When Br4I2Rb2Ti [C2/m] is calculated with PET-OMAD-S (machine-learned potential) (remark: without LO-TO splitting), the highest phonon wavenumber at q = 0 (without LO–TO splitting) is 257 cm^-1. When the (100) surface of CoPt4Cu5 [P-1] (8.5 Å film) is calculated with MACE-MPA-0 (machine-learned potential), the surface energy σ is 1.62 J m-2. We ran PET-OMat-S (machine-learned potential) on AlIrMnNb [F-43m] and found that its compression modulus is 226 GPa. When Be2Si2PSbAs2 [P1] is calculated with rSCAN (remark: doubtful: it includes the strain energy of another functional's geometry), the formation energy is -0.19 eV per atom. We ran LDA on As2BaCrCu [I-4m2] and found that its calculated bandgap energy is 0.00 eV. When neutral B on the Ni site in B2HfNi2 [I4/mmm] (25-site supercell) is calculated with HSE06, the density of states within about 0.4 eV of the Fermi energy is 0.355 states/eV per atom. We ran BEEF-vdW on a substitutional Br impurity at the B site (next to 2 C) in B13C2 [R-3m] (substitution level 1/26) and found that its density of states within about 0.4 eV of the Fermi energy is 0.181 states/eV per atom. When Mg2O4Zr(010) surface [C2/m] (film thickness 6.6 Å) is calculated with optB86b-vdW, the ionization potential is 5.42 eV. When Au2Pd(11-20) surface [R-3m] (film thickness 4.3 Å) is calculated with r2SCAN (remark: doubtful), the density of states within about 0.2 eV of the Fermi energy is 0.640 states/eV per atom. We ran DD-r²SCANH on Li4ZnN2 [C2/m] and found that its calculated bandgap energy is 2.57 eV. We ran r²SCAN50 on MgCd4BeS3Te3 [Cm] and found that its threshold energy for strong absorption (10 per micrometer) is 5.256 eV, its reflectance R at λ = 589 nm is 13.72 %, its refractive index at 589 nm is 2.177, its extinction coefficient at 589 nm is 0.000, its refractive index at 193 nm is 3.221 and its extinction coefficient at 193 nm is 0.742. We ran HSE03 on MgSc2Au4Al [R-3m] and found that its density of states within about 0.4 eV of the Fermi energy is 0.393 states/eV per atom.